Computed values

When orthorhombic Cs$_{2}$ZrO$_{3}$ [Cmcm, No. 63] is calculated with r2SCAN+rVV10, the volume is 21 Å³ per atom. We ran r²SCAN on orthorhombic Sr$_{2}$CeO$_{4}$ [Pnma, No. 62] and found that its volume is 16 Å³ per atom. We ran HSE06 on CaMo2O4 [P-1] and found that its volume is 12 Å³ per atom. When tetragonal BaAgO$_{2}$ [P4/mmm, No. 123] is calculated with r²SCAN, the volume is 17 Å³ per atom. We ran r²SCAN on orthorhombic Ti$_{2}$Nb$_{2}$O$_{9}$ [Pmmn, No. 59] and found that its volume is 14 Å³ per atom. We ran r²SCAN on rhombohedral Zr$_{4}$Mo$_{3}$Re$_{3}$Tc$_{2}$ [R$\bar{3}$m, No. 166] and found that its volume is 18 Å³ per atom. When monoclinic WSCl$_{2}$ [C2/m, No. 12] is calculated with r2SCAN+U+rVV10, the volume is 24 Å³ per atom. When tetragonal Cu$_{13}$Al$_{2}$SnS$_{16}$ [I$\bar{4}$2m, No. 121] is calculated with OFR2, the volume is 18 Å³ per atom. When hexagonal MgBeSi$_{2}$C$_{3}$ [P6$_{3}$/mmc, No. 194] is calculated with r2SCANh, the volume is 10 Å³ per atom. When tetragonal SrOs$_{2}$Be$_{2}$ [I4/mmm, No. 139] is calculated with SCAN, the volume is 17 Å³ per atom. When monoclinic Ba$_{3}$LaAlSiO$_{8}$ [Pc, No. 7] is calculated with r²SCAN, the volume is 16 Å³ per atom. We ran r²SCAN on hexagonal MnAlB$_{4}$ [P6/mmm, No. 191] and found that its volume is 8 Å³ per atom.